Computed values

We ran DFT-PBEsol on a Sn_Fe center in ScBi₂FeO₆ in #146 (site fraction 1/4) (remark: not the ground state) and found that its lattice constant a is 5.676 Å, its lattice constant c is 14.14 Å, its mean distance from the doped site to its 6 nearest neighbours is 2.072 Å and its change in volume per atom is 1.772 %.

When Al2PSb in P-4m2 is calculated with DFT-PBE, the lattice constant a is 4.137 Å and the lattice constant c is 5.872 Å.

When a B_C center (site 1 of 4) in ordered Sn₁.₅Ge₀.₅C in #156 (dopant: B, 25%) is calculated with rev-vdW-DF2, the lattice constant a is 3.787 Å, the lattice constant c is 19.70 Å, the mean distance from the doped site to its 4 nearest neighbours is 2.272 Å and the change in volume per atom is 1.549 %.

When a Ge_Sb center in TlSbPF in #160 (site fraction 1/7) is calculated with DFT-PBE, the lattice constant a is 3.851 Å, the lattice constant c is 22.99 Å, the mean distance from the doped site to its 3 nearest neighbours is 2.471 Å and the change in volume per atom is -4.740 %.

When cadmium metastannate in #12 is calculated with DFT-PBEsol, the lattice constant a is 11.98 Å, the lattice constant b is 3.257 Å and the lattice constant c is 7.340 Å.

When a Ga_Sn center (next to 3 S and 3 Se) in a sheet of Sn₃S₂Se₄ (site fraction 1/9) is calculated with DFT-PBE, the lattice constant a is 3.743 Å, the lattice constant b is 19.80 Å, the height between the outermost atoms is 3.279 Å, the mean distance from the doped site to its 6 nearest neighbours is 2.599 Å and the change in area per atom is -1.981 %.

We ran DFT-PBEsol on a Ge_Si center in C40 tantalum disilicide in #181 (dopant: Ge, 5.56%) and found that its lattice constant a is 4.772 Å, its lattice constant c is 6.570 Å, its mean distance from the doped site to its 14 nearest neighbours is 2.858 Å and its change in volume per atom is 0.574 %.

When ordered Ge₀.₅Si₀.₅O₂ in #4 is calculated with DFT-r2SCAN, the lattice constant a is 4.972 Å, the lattice constant b is 5.005 Å, the lattice constant c is 6.967 Å, the density is 3.155 g/cm³, the mean distance to the nearest neighbour is 1.659 Å and the β of the conventional cell is 90.16 °.